{"compound": "AgPd2Sb", "space_group": "R-3m", "system": "at 4.5 GPa", "method": "r²SCAN", "a-axis lattice constant [Å]": 4.548, "unit-cell parameter c [Å]": 22.65, "density ρ [g/cm3]": 10.86, "mean distance to the closest neighbouring atom [Å]": 2.728, "average first-shell bond length around the Pd site [Å]": 2.879}
{"compound": "Sr2BiNbSe6", "space_group": "P4/mmm", "method": "GGA-PBE", "density ρ [g/cm3]": 5.176, "mean distance to the closest neighbouring atom [Å]": 2.797, "a-axis lattice constant [Å]": 5.351, "unit-cell parameter c [Å]": 10.65, "average first-shell bond length around the Se site [Å]": 2.643}